r²SCAN predicts that Sr$_4$MgSe$_5$ (I4/mmm, #139) has a hole eff. mass (directional harmonic avg.) of 0.550 m0.
r²SCAN+SOC gives Li2Al2SiS6 (Cc) (remark: doubtful) a hole eff. mass (directional harmonic avg.) of 0.979 m0.